Calculated properties

gas-phase dissociative electron attachment e⁻ + Zr(MeCp)Me → Zr(MeCp)⁻ + CH3 | B2GP-PLYP-D3(BJ)//ωB97X-D3(BJ) (remark: not checked against measurements) | 0 K thermochemical threshold energy: 2.51 eV
decomposition of surface-bound C2H2 to surface-bound CHC and H on Mo(110) with 10.7 coadsorbed O atoms per nm², surface cell area 1.12 nm² | RPBE//rev-vdW-DF2 (remark: the layer rearranges into a lower form than its reference; the layer has a lower arrangement that the search missed; the layer rearranges into a higher form than its reference, and a lower one may exist) | transition-state energy relative to the separately adsorbed products: 0.96 eV
orthorhombic platinum digermanide in No. 58, r2SCAN-relaxed structure, c < a < b | HSE06 + Boltzmann transport with a constant relaxation time (remark: the same calculation in r2SCAN missed its lab check on Hall coefficients for a constant mean free path) | ordinary low-field Hall coefficient R_H for B ∥ a at 295 K (negative for electrons): 6.64 ×10⁻¹⁰ m³/C | ordinary Hall effect (OHE) coefficient in a weak b-axis magnetic field at 295 K (negative for electrons): 2.86 ×10⁻¹⁰ m³/C | weak-field ordinary Hall constant at 295 K for a c-axis field (positive if hole-like): 4.05 ×10⁻¹⁰ m³/C | orientation-averaged normal Hall coefficient at 295 K (low field, negative for n-type conduction): 4.52 ×10⁻¹⁰ m³/C
gas-phase oxidative addition MoCp2 + SiH2Cl2 → Mo(SiH2Cl)Cp2Cl | ωB97X-D3(BJ) | separation in the product of the silicon and chlorine atoms whose bond was cleaved: 2.77 Å | Si-Cl Mayer BO (cleaved bond, product): 0.14 | length of the newly formed Mo–Si bond in the product: 2.48 Å | BO_Mayer(Mo–Si) of the new bond in the product: 0.80 | length of the newly formed Mo–Cl bond in the product: 2.46 Å | BO_Mayer(Mo–Cl) of the new bond in the product: 0.83
reaction SiCl2I2* → SiClI2* + Cl* on Ru/Si-terminated CsCl-type RuSi(110) | harmonic transition-state theory on RPBE//rev-vdW-DF2 (remark: the path may rise further; it probably has a faster way to split; only an estimate, as no saddle converged; further bonds break past the saddle; the reactant is unbound in this method, so this means little) | log10 of the forward rate coefficient in s⁻¹ at 200 °C: 10.6 | log10 of the forward rate coefficient in s⁻¹ at 300 °C: 10.9 | log10 of the forward rate coefficient in s⁻¹ at 400 °C: 11.0
gas-phase dissociative ionization e⁻ + CuCl(vtms) → Cu(vtms) + Cl⁺ + 2 e⁻, vtms: vinyltrimethylsilane | B2GP-PLYP-D3(BJ)//ωB97X-D3(BJ) (remark: not checked against measurements) | 0 K thermochemical threshold energy: 18.08 eV
hydroxylated monoclinic HfO2(-111) surface (2.3 terminal OH/nm², 2.3 bridging OH/nm²), surface O atom (bonded to Hf, and to Hf of the adsorbate; accepting an H bond from O; 0.1 Å above the adsorbate-free surface's top heavy atom) beside the adsorbed product of the step O-Hf(MeCp)2(OMe)* + H2O → O-Hf(MeCp)2(OH)* + MeOH (earlier: Hf(MeCp)2Me(OMe) binds at O-H and loses Me as CH4), at a coverage of 0.76/nm² | PBEsol ΔSCF on r²SCAN+rVV10 geometries (remark: its lab check passed, but had no case like this; the product may have lower forms) | O 1s XPS binding energy referred to the vacuum level of the surface before adsorption and calibrated to a single measured peak: 534.87 eV | ΔE_B(O 1s) relative to the substrate line: -0.48 eV
α-cristobalite SiO2(101) with 4.9 single silanols per nm², reaction O-H* + Ir(MeCp)(chd) → O-Ir(chd)* + MeCpH (first ligand exchange; chd = 1,3-cyclohexadiene), 1.63 nm² cell | r²SCAN+rVV10 | change in activation energy on including ZPE, with the adsorbed state as the initial state: -0.07 eV | ZPE correction to the apparent activation barrier, measured from the separated reactants: -0.07 eV | zero-point vibrational energy (ZPVE) correction to the adsorption energy of the reactant before it reacts: 0.00 eV | zero-point vibrational energy (ZPVE) correction to the reaction energy between separated reactants and separated products: -0.06 eV
AlN(10-10) with one OH adsorbed at each top-layer Al site and one H at each top-layer N site, reacted HCl (split into Cl (with no bond to the surface) and H (on O)), at a coverage of 1.08/nm² | r²SCAN on r²SCAN+rVV10 geometries (remark: the surface is metastable, as it has a lower form; other products may be lower) | adsorbate-induced vacuum level shift relative to the adsorbate-free surface: 0.70 eV
amorphous In-Ga-Zn-O (In:Ga:Zn = 2:3:1), In atom (bonded to 6 O; 3.97 Å from the defect) at interstitial H (charge +1; as a hydroxyl; nearest metals Ga at 2.4 Å, Zn at 2.8 Å, In at 2.8 Å, In at 3.4 Å and In at 3.5 Å) | LAK on r²SCAN geometries (remark: such values missed their lab check, which had only other elements; a learned potential made the glass) | ¹¹⁵In quadrupolar coupling constant C_Q: -220 MHz
gallium mononitride, H interstitial, charge +1, C3v symmetry, local vibrational mode: the 2nd highest of 2, mostly of atoms other than the defect's H, 2-fold degenerate, in a phonon gap | r²SCAN (remark: its lab check passed, but had no case like this) | mode frequency (harmonic): 493 cm^-1 | harmonic frequency from the reduced set of displacements used to compare functionals: 505 cm^-1
WF5(NH2)⁺ → WF4(NH2)⁺ + F (gas phase) | ωB97M-V//ωB97X-D3(BJ) (remark: not checked against measurements) | dissociation energy D_0: 2.58 eV
Mo substituting for one Co atom at a depth of 0.2 Å in Al/Co-terminated CoAl(110) | BEEF-vdW on rescaled rev-vdW-DF2 geometries (remark: the same calculation in rev-vdW-DF2 missed its lab check on pure metals) | incorporation energy of Mo in place of Co with respect to crystalline Mo and ferromagnetic crystalline Co: 1.56 eV | segregation energy relative to the equivalent site 4.1 Å below the surface (negative if this site is favored): -0.71 eV
Sr-site-substituted SrTiO3 in the perovskite structure (2 Ca per 8 f.u.), disorder modeled by one quasirandom supercell at zero stress | GGA-PBEsol (remark: not checked against measurements; the perovskite cell's tilts and polarity may come from its cation order) | formation energy relative to 0.75 perovskite SrTiO3 + 0.25 perovskite CaTiO3: 46.9 meV per formula unit
Zr-for-Hf substitution in a freestanding 1T-phase HfS2 monolayer | dielectric-dependent range-separated hybrid r²SCAN (remark: the defect holds the carrier little better than the perfect sheet does; such values missed their lab check) | E(2+/0) - E_VBM: 0.06 eV | E_CBM - E(2+/0): 2.99 eV | position of the +2/0 defect transition level relative to E_vac: -7.43 eV
aqueous cleavage of the Ge-Ge bond of GeH2(GeH3)-GeH3 (a cluster model of germanium) by acid hydrolysis with H3O⁺, 1 M etchant, +3 explicit H2O, direct reaction, no adduct formed | ωB97M-V/C-PCM//B3LYP-D4 (remark: this method missed its lab check) | relative Gibbs energy of the pre-reactive complex (25 °C, separated reactants as zero): 59.1 kJ/mol | Gibbs energy of activation Δ‡G at 25 °C referenced to the separated reactants (Ge–O bond making, Ge–Ge bond breaking, 2 hydrogen transfers): 205.5 kJ/mol | Gibbs energy ΔG of the post-reactive complex relative to the reactants at infinite separation (25 °C): 67.9 kJ/mol
the reaction N2H4* → 2 NH2* on Ru(0001) precovered with 9.8 NH per nm², 1.02 nm² cell | optB88-vdW//rev-vdW-DF2 (remark: the same calculation in rev-vdW-DF2 missed its lab check on clean surfaces' barriers; the layer rearranges into a higher form than its reference, and a lower one may exist; the barrier may be too high, as the path starts above the reactants' lowest state) | activation barrier relative to the adsorbed reactant: 0.53 eV | transition-state energy relative to the separately adsorbed products: 1.56 eV
GaP in F-43m, antiphase boundary on (112), after sliding sideways from the ideal structure, mean of two inequivalent boundaries | r²SCAN (remark: not checked against measurements; the two boundaries charge each other, so it depends on their spacing) | planar fault energy: 874 mJ/m²
cubic Sc2O3 in Ia-3, interstitial As | HSE (remark: a lower state may be missing; the guest may have taken a host atom's site; a further charge may be stable; this method missed its lab check) | lowest stable charge state q: -3 e
fluorinated α-Al2O3(0001), with 10.2 F per nm², reaction Al* + F* + SiBr4(g) → AlBr* + SiFBr3(g) at a top Al atom (originally bonded to 3 F and 3 O), in a rebuilt form of the surface, 1.37 nm² cell | RPBE//r²SCAN+rVV10 (remark: not checked against measurements; the starting site has a lower form; the surface has many rebuilt forms, and lower ones may exist) | ligand uptake energy (negative = exothermic): -0.12 eV
bare TiN(100) surface, reaction [C3H7O]* + Ru(EtCp)2 → EtCp* + [C3H7O]Ru(EtCp) (Ru(EtCp)2 = bis(ethylcyclopentadienyl)ruthenium) at a full inhibitor layer of isopropanol (bound by iPrOH → C3H7O* + ½ H2; 5.0 per nm²), 1.78 nm² supercell | optB88-vdW//r²SCAN+rVV10 (remark: not checked against measurements; from a constrained structure, not a true saddle) | apparent activation energy relative to the separated reactants: 8.15 eV
a free-standing (0001) film of 4 cation layers cut from wurtzite (P63mc) ZnO, 2×2 cell, with 2 × (OH⁻ added on the positive face and H⁺ added on the negative face) per 36 Å² cell | r²SCAN+rVV10 (remark: not checked against measurements) | average Bader charge on the cations of cation plane 1, counting from the surface with positive polarization charge: 1.29 e | average Bader charge on the cations of cation plane 2, counting from the surface with positive polarization charge: 1.27 e | average Bader charge on the cations of cation plane 3, counting from the surface with positive polarization charge: 1.27 e | average Bader charge on the cations of cation plane 4, counting from the surface with positive polarization charge: 1.26 e
RuO4 on Si(100)-(2×1) with each dimer atom capped by a single Cl, molecularly adsorbed at 0.85 per nm² | CCSD(T)-corrected RPA+rSE//r²SCAN+rVV10 (remark: not checked against measurements; at best metastable, as a reacted form is lower in r2SCAN+rVV10; a bond of the surface opens) | E_ad (negative values indicate attraction to the surface): -2.30 eV
(Ca, Si)-codoped w-GaN with Ca on 16.7% and Si on 16.7% of cation sites, 0 GPa, Ga32Ca8Si8N48 quasirandom supercell, single configuration | GGA-PBEsol (remark: not checked against measurements) | a: 3.238 Å | c lattice parameter: 5.211 Å
hexagonal La2O3 in P-3m1, N on O's site next to a vacancy of La, charge +1, spin 1/2, on the O site with 4 La at a mean 2.39 Å, about C1 symmetry | HSE | spin population summed over all La atoms: 0.02 electrons | spin population summed over all N atoms: 0.66 electrons | spin population summed over all O atoms: 0.32 electrons
CoSi2 in Fm-3m, fluorite-type structure, in shear on (001) along [100], other stresses relaxed | r²SCAN | modulus of rigidity at low strain: 104 GPa
amorphous InGaZnO4 with 6.9 OH per nm², reaction O-H* + HfCl4 → O-HfCl3* + HCl at a full inhibitor layer of (dimethylamino)trimethylsilane (bound by SiMe3(NMe2) + H* → SiC3H9* + C2H7N; 3.4 per nm²), less one molecule per cell,, 1.16 nm² cell, gas at 10 Pa | transition-state theory on HSE06-D3(BJ)//r²SCAN+rVV10 (remark: not checked against measurements; from a constrained structure, not a true saddle; one patch of a glass that a learned potential made; the rate leaves out the wait in a deeper state, so may be far too fast; the slab has a lower form; the top may be a constrained point on the way into the layer; with estimated vibrations) | log10 of the net rate per site in s⁻¹ at 150 °C, for this reaction in the absence of competing ones: 2.9 | log10 of the net rate per site in s⁻¹ at 250 °C, for this reaction in the absence of competing ones: 2.2 | log10 of the net rate per site in s⁻¹ at 350 °C, for this reaction in the absence of competing ones: 1.8
isolated neutral Ge–Kr diatomic system, μ < 0 if Kr is δ−, lowest-energy electronic solution found | scalar-relativistic r²SCAN | dipole moment function μ(R) at R = 1.2 Å: 4.40 D | dipole moment function μ(R) at R = 1.3 Å: 4.56 D | dipole moment function μ(R) at R = 1.4 Å: 4.65 D | dipole moment function μ(R) at R = 1.5 Å: 4.66 D | dipole moment function μ(R) at R = 1.6 Å: 4.59 D | dipole moment function μ(R) at R = 1.8 Å: 4.23 D
gaseous Ir(Me-amd)(cod), name: (1,5-cyclooctadiene)(N,N'-dimethylacetamidinato)iridium | r²SCAN-D4//ωB97X-D3(BJ) (remark: not checked against measurements; more diffuse functions might bind the anion more; the ion is at best metastable; a dipole-bound anion wouldn't show in this basis) | adiabatic electron affinity EA_ad: -0.09 eV
gaseous SnF4(PH3)⁺, doublet, in loosely held pieces, cation of: tetrafluoro(phosphine)tin | ωB97X-D3(BJ) | shortest Sn–F interatomic distance: 1.863 Å | R_Sn–P: 4.271 Å
pseudomorphic Rh on clean cubic TaN(100) | r²SCAN+rVV10 (remark: this method missed its lab check on wetting; includes a change of the substrate itself; a form with a torn or sheared substrate is lower; a soft, vacancy-free slab, unlike the real crystal; the slab's layers can slide, which moves energies by 0.2 eV) | ΔE_f (ML 3) per atom vs. unstrained bulk metal: 0.09 eV
polar orthorhombic HfO2 (space group 29) with cation-site Co at 6.25% and compensating O vacancies on 3.12% of the O sublattice, σ = 0, Hf30Co2O62 SQS (one configuration), monodomain, direction 1 = longest axis, direction 3 = +P defined from the fluorite structure | r²SCAN+rVV10 | clamped-ion contribution to the piezoelectric constant e33: 0.56 C/m2 | internal-strain contribution to the piezoelectric constant e33: -1.71 C/m2 | clamped-ion elastic stiffness C33: 438 GPa